Computed values

Within r2SCAN+rVV10, C9H10N3O9Sm (P-1) is found to have a closest O–H contact distance of 0.97 angstrom, a closest N–H contact distance of 1.03 angstrom, a closest C–H contact distance of 1.08 angstrom, a closest C–O contact distance of 1.25 angstrom, a distance between nearest nitrogen atoms of 1.30 angstrom and a closest C–N contact distance of 1.35 angstrom.

Hf2MoIr (P4/mmm) was studied in DFT-r2SCAN, where its closest Hf–Ir contact distance equals 2.83 angstrom and its closest Hf–Mo contact distance equals 2.83 angstrom.

Ga4InAu3Ca2 (P-4m2) was studied in DFT-r2SCAN, where its closest Au–Ga contact distance equals 2.50 angstrom, its closest In–Ga contact distance equals 2.71 angstrom and its closest Ca–Ga contact distance equals 3.27 angstrom.

La2I3Cl3 (P-6) was studied in r2SCAN+rVV10, where its closest La–Cl contact distance equals 2.96 angstrom and its closest La–I contact distance equals 3.30 angstrom.

Ba4LaPu3O12 (C2/m) was studied in r2SCAN+U, where its closest Pu–O contact distance equals 2.09 angstrom, its closest La–O contact distance equals 2.35 angstrom and its closest Ba–O contact distance equals 2.66 angstrom.

olivine-type InLiSiO4 was studied in DFT-r2SCAN, where its closest Si–O contact distance equals 1.61 angstrom, its closest In–O contact distance equals 2.11 angstrom and its closest Li–O contact distance equals 2.15 angstrom.

Within r2SCAN+U, UCaF6 (Fm-3m) is found to have a closest U–F contact distance of 2.19 angstrom and a closest Ca–F contact distance of 2.25 angstrom.

La3GeTe2 (C2/c) was studied in r2SCAN+rVV10, where its closest La–Ge contact distance equals 3.07 angstrom and its closest La–Te contact distance equals 3.21 angstrom.

Within DFT-r2SCAN, Sc2RuCu (Fm-3m) is found to have a closest Sc–Cu contact distance of 2.78 angstrom and a closest Sc–Ru contact distance of 2.78 angstrom.

Within DFT-r2SCAN, In2CuLa (I4/mmm) is found to have a closest Cu–In contact distance of 2.88 angstrom, a closest La–Cu contact distance of 2.99 angstrom and a closest La–In contact distance of 3.36 angstrom.

Rh5PtS8 (F-43m) was studied in DFT-r2SCAN, where its closest Rh–S contact distance equals 2.27 angstrom and its closest Pt–S contact distance equals 2.30 angstrom.

CdCuAg2Cl6 (P1) was studied in DFT-r2SCAN, where its closest Cu–Cl contact distance equals 2.30 angstrom, its closest Cd–Cl contact distance equals 2.51 angstrom and its closest Ag–Cl contact distance equals 2.57 angstrom.

HfNbMnCo (F-43m) was studied in DFT-r2SCAN, where its closest Hf–Co contact distance equals 2.69 angstrom, its closest Hf–Mn contact distance equals 2.69 angstrom and its closest Nb–Mn contact distance equals 2.69 angstrom.

Zn16CoZr2 (R3m) was studied in DFT-r2SCAN, where its distance between nearest zinc atoms equals 2.47 angstrom, its closest Co–Zn contact distance equals 2.55 angstrom, its closest Zr–Co contact distance equals 2.90 angstrom and its closest Zr–Zn contact distance equals 2.99 angstrom.

Within DFT-r2SCAN, NiAs-type SnPt is found to have a distance between nearest platinum atoms of 2.74 angstrom and a closest Pt–Sn contact distance of 2.75 angstrom.

Within DFT-r2SCAN, ZnPt4Ni3 (I4/mmm) is found to have a closest Ni–Pt contact distance of 2.61 angstrom and a closest Pt–Zn contact distance of 2.65 angstrom.

RhBaKO3 (C2/m) was studied in DFT-r2SCAN, where its closest Rh–O contact distance equals 1.88 angstrom, its closest Ba–O contact distance equals 2.62 angstrom and its closest K–O contact distance equals 2.84 angstrom.

Hf2PaNa3S6 (C2/m) was studied in DFT-r2SCAN, where its closest Hf–S contact distance equals 2.60 angstrom, its closest Pa–S contact distance equals 2.73 angstrom and its closest Na–S contact distance equals 2.77 angstrom.

ZnPtPdMg (F-43m) was studied in DFT-r2SCAN, where its closest Mg–Pd contact distance equals 2.67 angstrom, its closest Mg–Pt contact distance equals 2.67 angstrom and its closest Pd–Zn contact distance equals 2.67 angstrom.

Tl2Pu2TeSe6 (C2/m) was studied in r2SCAN+rVV10, where its closest Te–Se contact distance equals 2.81 angstrom, its closest Pu–Se contact distance equals 2.91 angstrom and its closest Tl–Se contact distance equals 3.25 angstrom.

Cu3PdTi8 (P4/mmm) was studied in DFT-r2SCAN, where its closest Ti–Cu contact distance equals 2.68 angstrom and its closest Ti–Pd contact distance equals 2.78 angstrom.

Within DFT-r2SCAN, Ag2Pd2Sr5 (Cmce) is found to have a distance between nearest palladium atoms of 2.81 angstrom, a closest Sr–Pd contact distance of 3.23 angstrom and a closest Sr–Ag contact distance of 3.29 angstrom.

CeBaBr6 (Cc) was studied in r2SCAN+rVV10, where its closest Ce–Br contact distance equals 2.75 angstrom and its closest Ba–Br contact distance equals 3.19 angstrom.

K2NpHfS4 (P2/m) was studied in DFT-r2SCAN, where its closest Hf–S contact distance equals 2.60 angstrom, its closest Np–S contact distance equals 2.80 angstrom and its closest K–S contact distance equals 3.08 angstrom.

Within DFT-r2SCAN, ZnNa2Si3O8 (P2_1) is found to have a closest Si–O contact distance of 1.58 angstrom, a closest Zn–O contact distance of 1.93 angstrom and a closest Na–O contact distance of 2.34 angstrom.

Within r2SCAN+rVV10, AuSbTe4 (C2/m) is found to have a closest Au–Te contact distance of 2.69 angstrom and a closest Sb–Te contact distance of 2.99 angstrom.

Within DFT-r2SCAN, Mg2NiPt9 (P4/mmm) is found to have a closest Ni–Pt contact distance of 2.72 angstrom, a distance between nearest platinum atoms of 2.72 angstrom and a closest Mg–Pt contact distance of 2.76 angstrom.

Zn2Cu2La2CaSi4 (Immm) was studied in DFT-r2SCAN, where its closest Cu–Si contact distance equals 2.35 angstrom, its closest Zn–Si contact distance equals 2.54 angstrom, its closest Ca–Cu contact distance equals 3.11 angstrom and its closest La–Si contact distance equals 3.17 angstrom.

Within r2SCAN+U, Ca3Mg2Fe(CO3)6 (P-1) is found to have a closest C–O contact distance of 1.28 angstrom, a closest Mg–O contact distance of 2.08 angstrom, a closest Fe–O contact distance of 2.09 angstrom and a closest Ca–O contact distance of 2.36 angstrom.

PtRhGe2 (Pmn2_1) was studied in DFT-r2SCAN, where its closest Pt–Ge contact distance equals 2.46 angstrom and its closest Rh–Ge contact distance equals 2.48 angstrom.

Within DFT-r2SCAN, Zn4Sr3 (Cmcm) is found to have a distance between nearest zinc atoms of 2.64 angstrom and a closest Sr–Zn contact distance of 3.19 angstrom.

Within r2SCAN+rVV10, C30H30N2O16Y2 (P-1) is found to have a closest H–O contact distance of 0.98 angstrom, a closest H–C contact distance of 1.08 angstrom, a closest C–O contact distance of 1.25 angstrom, a closest N–C contact distance of 1.33 angstrom, a distance between nearest carbon atoms of 1.38 angstrom and a closest Y–O contact distance of 2.32 angstrom.